Calculated properties

According to DFT (PBEsol), a (11-20) slab of ordered Hg0.5Zn0.5S (space group R3m) (t_film = 7.9 Å) has a valence band maximum below the vacuum level of 5.87 eV.
According to DFT-LDA, an ultrathin sheet of ordered HfS0.5Se1.5 (space group P21/m) (1-layer slab) has a valence band maximum below the vacuum level of 5.89 eV.
At the HSE06 hybrid DFT level, a (11-20) slab of ilmenite zinc metastannate (t_film = 10.6 Å) shows a valence band maximum below the vacuum level of 8.08 eV.
According to HSE06 hybrid DFT, a (11-20) slab of ordered PbS0.5Te0.5 (space group R3m) (t_film = 6.4 Å) has a valence band maximum below the vacuum level of 5.01 eV.
At the r2SCAN meta-GGA level, a (101) slab of BaCaPb (space group P4/nmm) (t_film = 13.3 Å) shows a valence band maximum below the vacuum level of 3.77 eV.
At the r2SCAN+rVV10 level, a (010) slab of CuInSTe (space group Cc) (t_film = 12.4 Å) shows a valence band maximum below the vacuum level of 5.03 eV.
At the r2SCAN meta-GGA level, a (010) slab of Ba2Y2O5 (space group C2/m) (t_film = 8.5 Å) shows a valence band maximum below the vacuum level of 3.58 eV.
According to HISS, a (010) slab of BeZnTe2 (space group Cm) (t_film = 4.1 Å) has a valence band maximum below the vacuum level of 6.29 eV.
At the HSE12 level, an ultrathin sheet of TiS2I2 shows a valence band maximum below the vacuum level of 6.63 eV.
According to r2SCAN meta-GGA, a substitutional bromine impurity at the iodine site in a sheet of NbO2I (12.5% Br doping) (remark: doubtful) has a valence band maximum below the vacuum level of 6.08 eV.
At the HSE06 hybrid DFT level, the (110) surface of La3NTeSe (space group P21/m) (3.8 Å film) shows a valence band maximum below the vacuum level of 2.67 eV.
At the HISS level, an ultrathin sheet of Cu2SnBr6 (space group R-3) (1-layer slab) shows a valence band maximum below the vacuum level of 7.25 eV.
According to r2SCAN meta-GGA, a neutral S vacancy in a sheet of WSTe (36-atom cell) has a valence band maximum below the vacuum level of 5.09 eV.
According to HISS, a (100) slab of BaZnTiSe4 (space group P4/nbm) (t_film = 4.1 Å) has a valence band maximum below the vacuum level of 6.35 eV.
At the DFT-LDA level, a (100) slab of ordered PbSe0.5Te0.5 (space group I41/amd) (t_film = 12.6 Å) shows a valence band maximum below the vacuum level of 4.72 eV.
According to r2SCAN+SOC, a (001) slab of lanthanum vanadate (LaVO4) (space group I41/a) (t_film = 11.9 Å) has a valence band maximum below the vacuum level of 7.09 eV.
At the HSEsol level, a (11-20) slab of AuCoS2 (space group P63/mmc) (t_film = 5.0 Å) shows a valence band maximum below the vacuum level of 6.03 eV.
At the r2SCAN+D4 level, the (010) surface of BeZnS2 (space group Cm) (3.6 Å film) shows a valence band maximum below the vacuum level of 6.67 eV.
According to HSEsol, the (100) surface of KNaEuNbO5 (space group P4/nmm) (8.5 Å film) has a valence band maximum below the vacuum level of 5.24 eV.
At the EV93 level, a (100) slab of Cd3S2Te (space group Imm2) (t_film = 6.4 Å) shows a valence band maximum below the vacuum level of 5.32 eV.
According to HSE06 hybrid DFT, the (11-20) surface of Hg4ZnSe2Te3 (space group R3m) (8.9 Å film) has a valence band maximum below the vacuum level of 5.56 eV.
According to r2SCAN meta-GGA, a (010) slab of ordered Cd0.5Hg0.5Se (space group Cm) (t_film = 10.8 Å) has a valence band maximum below the vacuum level of 5.70 eV.
According to r2SCAN meta-GGA, the (0001) surface of Y2Se3 (space group R-3c) (9.6 Å film) has a valence band maximum below the vacuum level of 7.02 eV.
At the N12-SX level, the (11-20) surface of InAl3P2Sb2 (space group R3m) (8.4 Å film) shows a valence band maximum below the vacuum level of 5.35 eV.
At the DFT (PBEsol) level, an ultrathin sheet of NpSeO5 shows a valence band maximum below the vacuum level of 5.58 eV.
At the HSE06 hybrid DFT level, a (100) slab of CaBiO2I (space group I4mm) (t_film = 4.0 Å) shows a valence band maximum below the vacuum level of 6.11 eV.
According to HISS+SOC, an ultrathin sheet of LaHCl2 (space group R3m) (1-layer slab) has a valence band maximum below the vacuum level of 8.88 eV.
At the N12-SX level, a (001) slab of antiferroelectric potassium cyanide (t_film = 21.1 Å) shows a valence band maximum below the vacuum level of 7.41 eV.
At the mBEEF level, a (010) slab of Ag2GeTe3 (space group Cc) (t_film = 6.7 Å) shows a valence band maximum below the vacuum level of 5.41 eV.
According to HISS, a (110) slab of silver(I) chloride (AgCl) (space group P42/mnm) (t_film = 7.5 Å) (remark: doubtful: the cells may differ in a second way, such as a distortion that only some of them made, so their differences needn't come from the stated change) has a valence band maximum below the vacuum level of 7.70 eV. Experiment gives AgCl (Fm-3m) an ionisation energy of 7.55 eV (UPS).
According to SCAN+rVV10, a (110) slab of Al2SiS (space group I-42d) (t_film = 11.7 Å) has a valence band maximum below the vacuum level of 5.34 eV.
At the r2SCAN+SOC level, the (110) surface of Rb2Cu2HfTe4 (space group C2/m) (11.9 Å film) shows a valence band maximum below the vacuum level of 4.21 eV.